Computed values

With PBE0, we obtain for potassium yttrium tetrafluoride (KYF₄) in #166 a calculated band gap of 9.96 eV. With rSCAN, we obtain for the (110) surface of NaLiSiH6 in F-43m (5.0 Å film) an electron affinity of 2.56 eV. With r²SCAN+D3(BJ), we obtain for W₂MoS₄Se₂ in #8 a mean spacing of the layers of 6.302 Å. Calculations on CuIn₄ in #68 with PET-OMAD-S (machine-learned potential) (remark: without LO-TO splitting) yield a highest zone-center phonon of 169 cm-1. With GGA-PBE, we obtain for the (0 1 0) face of HfPtSi₂ in #31 (22.8 Å film) a calculated band gap of 0.00 eV. With PET-OMat-S (machine-learned potential), we obtain for a neutral N interstitial in Ti2AlCu in P4/mmm (32-atom cell, from the pure elements) a formation energy of -2.43 eV. Calculations on Zr₆FeTe₂ in #189 with LAK yield a density of states within about 0.4 eV of the Fermi level of 0.779 states/eV per atom. Calculations on Mg3Zn2O5 in C2/m with LDA yield a calculated widest gap near the Fermi level of 2.770 eV and a calculated gap between filled and empty levels of 2.770 eV. With PBE+D3, we obtain for the (1 1 0) face of cubic rubidium selenide (17.2 Å film) a calculated smallest direct gap of 1.639 eV. With rev-vdW-DF2, we obtain for HfZrCl8 in P2 a calculated band gap of 3.55 eV. Calculations on iridium ditelluride (IrTe₂) in #12 (under +0.75% of biaxial strain in the (11-20) plane) with PW91 yield a density of states within about 0.4 eV of the Fermi level of 0.537 states/eV per atom. With HSE, we obtain for wurtzite indium nitride a calculated smallest direct gap of 0.564 eV. Measurements on it find a band gap of 0.7 eV (wurtzite, 298 K, approximate).